{"compound": "YAuSnS₃", "space_group": "Cmcm", "system": "biaxial ε∥ = -0.75%, (001) plane", "method": "PET-MAD-S 1.6+D3(BJ) (machine-learned potential)", "E(ε) − E(0) [meV/atom]": 0.763, "⟨σ∥⟩ (tension positive) [GPa]": -0.704}
{"compound": "Y₃Sc₃RhPbSi", "space_group": "P6̄", "system": "(0001) biaxial strain, ε∥ = -3.6%, ε⊥ = 0", "method": "DFT-PBEsol", "E(ε) − E(0) [meV/atom]": 35.79, "⟨σ∥⟩ (tension positive) [GPa]": -7.290}
{"compound": "YCo₂NiGa₄", "space_group": "R3̄m", "system": "-0.5% [0001] uniaxial strain", "method": "MACE-MPA-0 (machine-learned potential)", "E(ε) − E(0) [meV/atom]": 0.159, "uniaxial stress σ (positive in tension) [GPa]": -0.664}
{"compound": "1T-platinum disulfide", "system": "shear strain of +6.75% between the [112̄0] and [0001] directions", "method": "optB88-vdW", "E(ε) − E(0) [meV/atom]": 6.812, "σ_shear [GPa]": 1.670}
{"compound": "SnSi7C8", "space_group": "R3m", "system": "+2% biaxial strain in the (0001) plane", "method": "PET-MAD-S 1.6 (machine-learned potential)", "E(ε) − E(0) [meV/atom]": 13.79, "⟨σ∥⟩ (tension positive) [GPa]": 9.717}
{"compound": "CdZrN₂", "space_group": "I4₁/amd", "system": "+0.5% [001] uniaxial strain", "method": "PET-OMAD-S (machine-learned potential)", "E(ε) − E(0) [meV/atom]": 0.105, "uniaxial stress σ (positive in tension) [GPa]": 0.567}
{"compound": "ordered In₀.₆Al₀.₂Ga₀.₂P₀.₂As₀.₈", "space_group": "C2", "system": "(100) biaxial strain, ε∥ = -4.5%, ε⊥ = 0", "method": "PET-MAD-S 1.6 (machine-learned potential)", "E(ε) − E(0) [meV/atom]": 48.81, "⟨σ∥⟩ (tension positive) [GPa]": -7.554}
{"compound": "tin disulfide", "space_group": "P2₁/c", "system": "(100) biaxial strain, ε∥ = -3%, ε⊥ = 0", "method": "r²SCAN+D3(BJ)", "E(ε) − E(0) [meV/atom]": 7.672, "⟨σ∥⟩ (tension positive) [GPa]": -1.516}
{"compound": "lead metastannate", "space_group": "I4/mcm", "system": "biaxial ε∥ = +0.75%, (001) plane", "method": "DFT-r2SCAN", "E(ε) − E(0) [meV/atom]": 1.082, "⟨σ∥⟩ (tension positive) [GPa]": 2.006}
{"compound": "ordered W₀.₇₅Mo₀.₂₅Si₂", "space_group": "Cmmm", "system": "biaxial ε∥ = +2.4%, (010) plane", "method": "PET-MAD-S 1.6 (machine-learned potential)", "E(ε) − E(0) [meV/atom]": 20.96, "⟨σ∥⟩ (tension positive) [GPa]": 10.04}
{"compound": "Cr₃Co", "space_group": "Pm3̄n", "system": "+0.8% [001] uniaxial strain", "method": "MEAM (force field)", "E(ε) − E(0) [meV/atom]": 0.880, "uniaxial stress σ (positive in tension) [GPa]": 2.848}
{"compound": "W₃S₂Se₂Te₂", "space_group": "P3m1", "system": "(0001) biaxial strain, ε∥ = -3%, ε⊥ = 0", "method": "MACE-MPA-0+D3(BJ) (machine-learned potential)", "E(ε) − E(0) [meV/atom]": 24.36, "⟨σ∥⟩ (tension positive) [GPa]": -6.619}
{"compound": "Pd₆CoAl₂", "space_group": "Fmmm", "system": "biaxial ε∥ = -1%, (001) plane", "method": "PET-OMat-S (machine-learned potential)", "E(ε) − E(0) [meV/atom]": 1.910, "⟨σ∥⟩ (tension positive) [GPa]": -2.194}
{"compound": "Cu2HgSnSSe3", "space_group": "Cm", "system": "-1.5% uniaxial strain along [001], other dimensions held", "method": "vdW-DF-cx", "E(ε) − E(0) [meV/atom]": 1.413, "uniaxial stress σ (positive in tension) [GPa]": -1.254}
{"compound": "TiNbV₂N₄", "space_group": "P4/mmm", "system": "biaxial ε∥ = -2%, (110) plane", "method": "PET-MAD-S 1.6 (machine-learned potential)", "E(ε) − E(0) [meV/atom]": 16.51, "⟨σ∥⟩ (tension positive) [GPa]": -14.73}
{"compound": "VZrCN", "space_group": "R3m", "system": "+1% strain along the [0001] axis, no transverse cell relaxation", "method": "SevenNet-l3i5 (machine-learned potential)", "E(ε) − E(0) [meV/atom]": 1.637, "uniaxial stress σ (positive in tension) [GPa]": 4.851}
{"compound": "niobium diphosphide", "space_group": "C2/m", "system": "(001) biaxial strain, ε∥ = +3%, ε⊥ = 0", "method": "DFT-r2SCAN", "E(ε) − E(0) [meV/atom]": 31.75, "⟨σ∥⟩ (tension positive) [GPa]": 9.741}
{"compound": "B₂PAs", "space_group": "P3m1", "system": "biaxial ε∥ = -2.4%, (0001) plane", "method": "PET-OMat-S (machine-learned potential)", "E(ε) − E(0) [meV/atom]": 18.96, "⟨σ∥⟩ (tension positive) [GPa]": -10.24}
{"compound": "SrCoPdO₆", "space_group": "P3̄1m", "system": "-1% [0001] uniaxial strain", "method": "PET-OMat-S (machine-learned potential)", "E(ε) − E(0) [meV/atom]": 0.323, "uniaxial stress σ (positive in tension) [GPa]": -0.794}
{"compound": "rock-salt CaO", "space_group": "Fm-3m", "system": "+1.2% uniaxial strain along [110]", "method": "TM", "E(ε) − E(0) [meV/atom]": 1.085, "uniaxial stress σ (positive in tension) [GPa]": 2.386}
{"compound": "magnesium metagermanate", "space_group": "R3", "system": "biaxial ε∥ = -1.2%, (0001) plane", "method": "PET-OMAD-S+D3(BJ) (machine-learned potential)", "E(ε) − E(0) [meV/atom]": 3.699, "⟨σ∥⟩ (tension positive) [GPa]": -5.306}
{"compound": "ordered Sc₀.₂₅Al₀.₇₅N", "space_group": "R3m", "system": "(112̄0) biaxial strain, ε∥ = -2.25%, ε⊥ = 0", "method": "MACE-MPA-0 (machine-learned potential)", "E(ε) − E(0) [meV/atom]": 15.19, "⟨σ∥⟩ (tension positive) [GPa]": -9.606}
{"compound": "BaPdF₅", "space_group": "Immm", "system": "biaxial ε∥ = +1%, (001) plane", "method": "MACE-MPA-0 (machine-learned potential)", "E(ε) − E(0) [meV/atom]": 1.583, "⟨σ∥⟩ (tension positive) [GPa]": 1.245}
{"compound": "strontium hafnate", "space_group": "Cmcm", "system": "+2% strain along the [100] axis, no transverse cell relaxation", "method": "PET-OMAD-S (machine-learned potential)", "E(ε) − E(0) [meV/atom]": 2.756, "uniaxial stress σ (positive in tension) [GPa]": 2.096}
{"compound": "Ti₃MoC₃N", "space_group": "R3m", "system": "biaxial ε∥ = -0.75%, (101̄0) plane", "method": "PET-MAD-S 1.6 (machine-learned potential)", "E(ε) − E(0) [meV/atom]": 1.834, "⟨σ∥⟩ (tension positive) [GPa]": -3.859}
{"compound": "Ag2ClI", "space_group": "P3m1", "system": "+1% uniaxial strain along [11-20]", "method": "DFT-PBEsol", "E(ε) − E(0) [meV/atom]": 0.133, "uniaxial stress σ (positive in tension) [GPa]": 0.155}
{"compound": "β-BaCu₂S₂", "system": "shear strain of +1.8% between the [001] and [100] directions", "method": "DFT-PBEsol", "E(ε) − E(0) [meV/atom]": 0.577, "σ_shear [GPa]": 0.564}
{"compound": "Ca2CoNi3", "space_group": "C2/m", "system": "+1.2% uniaxial strain along [010]", "method": "SevenNet-0 (machine-learned potential)", "E(ε) − E(0) [meV/atom]": 0.615, "uniaxial stress σ (positive in tension) [GPa]": 1.046}
{"compound": "CH₃N₃O₂S", "space_group": "P1̄", "system": "+2% [001] uniaxial strain", "method": "rVV10", "E(ε) − E(0) [meV/atom]": 0.109, "uniaxial stress σ (positive in tension) [GPa]": 0.136}
{"compound": "orthorhombic molybdenum hexafluoride", "system": "+0.75% [001] uniaxial strain", "method": "rev-vdW-DF2", "E(ε) − E(0) [meV/atom]": 0.020, "uniaxial stress σ (positive in tension) [GPa]": 0.135}
{"compound": "PtAuAg₂", "space_group": "R3̄m", "system": "-2.4% [0001] uniaxial strain", "method": "EAM (force field)", "E(ε) − E(0) [meV/atom]": 4.062, "uniaxial stress σ (positive in tension) [GPa]": -3.480}
{"compound": "α-iron", "system": "biaxial ε∥ = +1%, (110) plane", "method": "MACE-MPA-0 (machine-learned potential)", "E(ε) − E(0) [meV/atom]": 2.854, "⟨σ∥⟩ (tension positive) [GPa]": 3.775}